Q: What does SevenNet-l3i5+D3(BJ) (machine-learned potential) give for InGaTe₂ in P6̄m2?
A: The elastic constant C44 is 6.86 GPa and the Poisson's ratio (Hill average) is 0.325.

Q: What does BLYP+D3 give for rutile GeO2 in P42/mnm (at 8 GPa)?
A: The elastic constant C44 is 138.9 GPa.
As measured, GeO2 (rutile structure, P42/mnm) at ambient pressure has a C44 of 161.5 GPa (298 K).

Q: What does PBE give for Ca₃PF₃ in Pm3̄m?
A: The elastic constant C44 is 27.63 GPa, the Poisson's ratio (Hill average) is 0.216, the longitudinal speed of sound in a polycrystal is 6.320 km/s, the transverse speed of sound in a polycrystal is 3.803 km/s and the elastic Debye temperature is 451.8 K.

Task: estimate the rev-vdW-DF2 result for BSb in P63/mmc (at 3 GPa).
Answer: elastic constant C44 10.09 GPa and Poisson's ratio (Hill average) 0.268